Computed values

intermetallic Ti₄ZnIn₃ [P4/mmm] by PBEsol → shear modulus 54 GPa, elastic modulus (E) 139 GPa
bismuth tungsten oxide (Bi₁₇W₃O₃₄) [P1] by r²SCAN+U+rVV10, with HSE06's ε∞ → εs 29.9
mercury zinc sulfide (HgZn₂S₃) [Cc] by r2SCAN → E_form -0.71 eV/atom
lithium barium aluminum silicide (LiBa₂AlSi₂) [Ibam] by r²SCAN+rVV10 → shear modulus 24 GPa, elastic modulus (E) 60 GPa
AgZnGaTe3 [Cm] by r2SCAN → lattice thermal conductivity along the most conductive direction at 300 K (BTE, r2SCAN) 3.49 W/mK
lanthanum magnesium phosphide (LaMg₂P₂) [P3̄m1], (0001) slab by r2SCAN → work function 2.23 eV
CdCN₂ [R3̄m] by PBEsol, Reuss's bound at 300 K → bulk modulus in the Reuss approximation at 300 K calculated with the PBEsol functional 85.1 GPa
Ta6Nb3Te2S3 [P21/m] by r²SCAN+rVV10 → ratio of the second-largest to the largest principal plasma energy 0.85, flat-surface absorptance averaged over the solar spectrum 45 %